Calculated properties

| Compound | Theory | Result |
|---|---|---|
| Pa-3 PtAs2(100) on P4/nmm BiOBr(001) | r²SCAN+rVV10 with HSE06 band edges | barrier height for holes going from PtAs2 to BiOBr 2.48 eV; barrier height for electrons going from BiOBr to PtAs2 0.404 eV |
| orthorhombic Ca2Ge(100)/TiO2(100) (P4_2/mnm) junction | r²SCAN+rVV10 with HSE06 band edges | barrier height for holes going from Ca2Ge to TiO2 3.45 eV; barrier height for electrons going from TiO2 to Ca2Ge 0.772 eV |
| α-B6O(01-12)/orthorhombic Ca3VN3(100) junction | r²SCAN+rVV10 with HSE06 band edges | barrier height for holes going from B6O to Ca3VN3 -0.686 eV; barrier height for electrons going from Ca3VN3 to B6O 0.210 eV |
| hexagonal ZnO(11-20)/palmierite-type Ba3V2O8(0001) junction | r²SCAN+rVV10 with HSE06 band edges | barrier height for holes going from ZnO to Ba3V2O8 0.889 eV; barrier height for electrons going from Ba3V2O8 to ZnO -1.93 eV |
| stannite Cu2CdGeTe4(103)/orthorhombic K2Se3(110) junction | r²SCAN+rVV10 with HSE06 band edges | barrier height for holes going from Cu2CdGeTe4 to K2Se3 0.703 eV; barrier height for electrons going from K2Se3 to Cu2CdGeTe4 -0.255 eV |
| c-BN(100)/orthorhombic PdSe2(001) junction | r²SCAN+rVV10 with HSE06 band edges | barrier height for holes going from BN to PdSe2 -0.897 eV |
| zinc-blende AlSb(110)/tetragonal Bi2O2Te(103) junction | r²SCAN+rVV10 with HSE06 band edges | barrier height for holes going from AlSb to Bi2O2Te 0.199 eV; barrier height for electrons going from Bi2O2Te to AlSb 1.55 eV |
| Fm-3m NaCl(110) on Fm-3m SrF2(111), fit 3 | r²SCAN+rVV10 with HSE06 band edges | barrier height for holes going from NaCl to SrF2 2.03 eV; barrier height for electrons going from SrF2 to NaCl -0.356 eV |